| formula | symmetry | observed | functional | E_form [eV atom⁻¹] |
|---|---|---|---|---|
| PtS2 | No. 14 | PtS2 (P-3m1): formation enthalpy = -26.64 kcal/mol (298 K) | r2SCAN+D4 | -0.4 |